First-principles data

Task: estimate the GGA-PBE result for monoclinic LaNb2O8Y (C2) (remark: doubtful: it includes the strain energy of another functional's geometry).
Answer: energy of mixing ΔE_mix (reference states: LaNbO4 and YNbO4, both in space group C2/c) 11.34 meV atom⁻¹